Computed values

According to DFT-PBE, FePS3 (iron phosphorus trisulfide) [#12] has an E_form of -0.27 eV/atom.
As measured, Fe3C (Pnma) has a formation enthalpy of 5.98 kcal/mol (orthorhombic, 298 K). According to LAK, cementite (iron carbide) [#62] has an E_form of 0.29 eV/atom.
At the BLYP level, CeRhAs [#62] shows an E_form of -1.12 eV/atom.
At the DFT (LDA) level, YB6 (yttrium hexaboride) [#221] shows an E_form of -0.41 eV/atom.